1. monoclinic P (P2/m), ε_[010] = +1%, uniaxial: DFT (LDA) electronic DOS in a window of about ±0.2 eV centered on the Fermi energy 0.042 states/eV per atom
2. W2Co3Al (Cmmm), -3.6% biaxial strain in the (001) plane, other dimensions held: DFT-HSE06 electronic DOS in a window of about ±0.2 eV centered on the Fermi energy 0.348 states/eV per atom, strain-induced change in total energy 69.69 meV per atom, average in-plane stress (σxx + σyy)/2 (tensile > 0) -27.69 GPa